formula, symmetry, system, method, remark, result
amorphous In-Ga oxide (In:Ga = 3:1), -, "O atom (neighbours In at 2.10 Å (which has 4 O), In at 2.17 Å (4 O), In at 2.18 Å (6 O), In at 2.25 Å (7 O); 2.7 Å from the defect) at an O vacancy (charge 0; the missing O was bonded to 4 In; nearest metals In at 1.7 Å, In at 2.2 Å, In at 2.4 Å, In at 2.8 Å and In at 3.3 Å)", HSE06 on r2SCAN geometries, such values missed their lab check; a learned potential made the glass; it may ionize in a larger cell, NQCC C_Q for ¹⁷O 1.28 MHz; asymmetry η_Q of the quadrupole coupling tensor 0.51
SnO2 (P42/mnm) with I on 3.12% of the O sites (1.7×10²¹ cm⁻³), -, "periodic array of neutral dopants, at the undoped r2SCAN lattice, site symmetry m, no spin-orbit coupling", LAK on r2SCAN geometries, "the same calculation in HSE06 missed its lab check; the host is distorted throughout the cell; another form is close in energy, and other methods may prefer it", "free-carrier optical mass for light polarised along c (rigid-band host, equal electron concentration) 0.397 mₑ; conductivity effective mass perpendicular to c (pristine host, rigid-band model, same electron density) 0.489 mₑ"
dissociation of adsorbed H₂ into 2 adsorbed H on Si-terminated CoSi₂(111) precovered with Cl at 9.9 atoms/nm², -, 1.12 nm² surface supercell, RPBE//rev-vdW-DF2, "the layer has a lower arrangement that the search missed; the barrier may be too high, as the path starts above the reactants' lowest state; the surface itself rearranges; counts from the reactant's rearranged layer; the top may be too high, as its layer is in a higher form than the reactant's; may include a further rebuilding of the surface; DFT didn't follow the whole path", transition-state energy referenced to the vapour-phase reactant 2.07 eV
(0001) surface of β-Si₃N₄ bearing 6.0 NH₂ and 6.0 NH per square nanometer, -, "loss peak (mostly the N-H stretch of hydrogen-bonded NH2 bonded to Hf and Si; the lower in wavenumber of 2 such) in the infrared difference spectrum (after less before, reacting groups only, field normal to the surface, 20 cm-1 line width) of the step N-HfCl2(NH2)* + NH3 → N-HfCl(NH2)2* + HCl (earlier: HfCl4 binds at N-H and loses Cl as HCl, then NH3 replaces the grafted group's Cl with NH2, releasing HCl), 1.5 nm² supercell", r2SCAN+rVV10, not checked against measurements; the product may have lower forms, "IR band strength lost per cell, taken as that of one line with the same peak amplitude 11 km/mol"
amorphous Ga-Zn oxide (Ga:Zn = 2:1), -, "O atom (bonded to 1 Ga and 2 Zn; 2.25 Å from the defect) at an O vacancy (charge +2; the missing O was bonded to 2 Ga and 2 Zn; nearest metals Ga at 2.1 Å, Zn at 2.2 Å, Ga at 2.4 Å, Ga at 3.5 Å and Zn at 3.5 Å)", r2SCAN, "not checked against measurements; a learned potential made the glass; includes a lasting rearrangement of the glass; without the cell's charged background, about 0.2 eV higher per unit of positive charge; with the core hole its sign may differ", "initial-state O 1s core-level binding energy shift relative to the O average in the defect-free film 0.29 eV; O 1s binding energy shift without final-state effects, relative to the same atom in the absence of the defect 0.99 eV"
reaction CH₃CH₂OH* → CH₂CH₂OH* + H* on Ru(0001) precovered with 1.3 hfac per nm², -, "1.59 nm² cell, hfac: hexafluoroacetylacetonate", r2SCAN+rVV10//rev-vdW-DF2, the same calculation in rev-vdW-DF2 missed its lab check on clean surfaces' barriers, reaction barrier measured from the adsorbed reactant 0.76 eV; reverse reaction barrier with respect to separately adsorbed products 1.01 eV
"barium- and niobium-codoped Hf₀.₅Zr₀.₅O₂, space group Pbcn (No. 60), cation-site fractions 6.25% Ba and 12.5% Nb", -, "fully relaxed Hf₁₃Zr₁₃Nb₄Ba₂O₆₄ supercell, one special quasi-random structure", r2SCAN, not checked against measurements, total energy relative to the ferroelectric orthorhombic phase (Pca21) -20.4 meV per formula unit
clean GaSb(110) surface, -, "etch step (*Sb)2(*SbBr)GaBr → the surface without it + GaBr(g) (GaBr leaving; once the site has reacted with 1 Br2), surface unit cell of 1.58 nm²", r2SCAN+rVV10, not checked against measurements; it's only for a move to another site; the saddle may be that of another motion, "activation energy 1.77 eV; reverse reaction barrier with the products still adsorbed 0.82 eV; overall activation energy with desorption included, taken as the largest climb from any state to a later one 2.07 eV"
wurtzite GaN, P6₃mc, "Si_Ga-Fe_Ga associate, charge +1, spin 5/2, about C1 symmetry, nucleus: N with 3 Ga at 1.94 to 1.96 Å and 1 Fe at 1.96 Å, 1.96 Å from the atom with the most spin", HSE06, -, p-orbital spin population in the atom's PAW sphere 0.107 electrons
tetragonal SiO₂, P4₁2₁2, "α-cristobalite, uniaxial tension along [001], other stresses relaxed", r2SCAN, past the first instability in r2SCAN, ε_trans along [100] at ε_axial = +45% -6.2 %; ε_trans along [100] at ε_axial = +47.5% -6.5 %; ε_trans along [100] at ε_axial = +50% -6.8 %; ε_trans along [100] at ε_axial = +51.2% -6.9 %
layer of SiO₂ on top of Si₃N₄, -, N atom (bonded to 3 Si at 1.85 to 1.87 Å and 1 Se at 1.93 Å; bonded to the added Se; 3.4 Å into the amorphous Si3N4 from the interface) at an N dangling bond (backed by two Si) with Se in place of the N (charge +2; 5.3 Å into the amorphous Si3N4 from the interface) in a stack, PBEsol ΔSCF on HSE06 geometries, atoms' shifts narrowly missed their lab check; one small model of the interface, "N 1s chemical shift from the average binding energy in the bulk-like region of the amorphous Si₃N₄ in the absence of the defect 2.17 eV; N 1s binding energy shift due to initial-state effects, relative to the line averaged over the interior of the amorphous Si₃N₄ before the defect is introduced 2.83 eV; core-hole relaxation contribution to the N 1s chemical shift vs. the defect-free a-Si₃N₄ interior average -0.66 eV"
"amorphous multicomponent oxide with In, Ga and Zn cations in a mole ratio of 2:3:1", -, "In atom (with a share of the trapped electrons; neighbours O at 2.17, 2.21, 2.22, 2.23 and 2.30 Å; nearest metal Ga at 2.84 Å; 1.88 Å from the defect) at an O vacancy (charge 0; the missing O was bonded to 1 In and 2 Ga; nearest metals Ga at 1.5 Å, In at 1.9 Å, Ga at 2.4 Å, Ga at 3.3 Å and Ga at 3.7 Å)", LAK ΔSCF on r2SCAN geometries, not checked against measurements; a learned potential made the glass, "In 3d chemical shift in binding energy, referenced to the average of all In sites in the defect-free film -0.45 eV"